Computed values

Task: estimate the r2SCAN ΔSCF result for As on Hf's site in monoclinic HfO2 [P21/c] (charge +1, atom: O with 1 As at 1.81 Å and 2 Hf at 2.13 to 2.20 Å, 1.8 Å from the defect) (remark: such values missed their lab check).
Answer: core-level O 1s binding-energy shift (relative to the same site in the perfect crystal) 0.91 eV, core-level O 1s binding-energy shift (relative to the mean over O's sites in the perfect crystal) 0.67 eV, initial-state part of the O 1s shift (relative to the same site in the perfect crystal) 0.93 eV and final-state (screening) part of the O 1s shift (relative to the same site in the perfect crystal) -0.02 eV

Task: estimate the PBEsol ΔSCF on r2SCAN+rVV10 geometries result for a surface Al atom (bonded to 4 O, and to O of the adsorbate; 1.7 Å below the adsorbate-free surface's top heavy atom) beside reacted HCOOH (split into CHO2 (on Al) and H (on O)) on amorphous Al2O3 with 7.2 OH per nm² (coverage 0.90 per nm²) (remark: one small patch, and a learned potential made the glass; the surface is metastable, as it has a lower form; its calibration, in a metal, may not carry over; other products may be lower).
Answer: core-level Al 2p3/2 binding energy (from the vacuum level of the adsorbate-free surface, calibrated to one measured line) 79.50 eV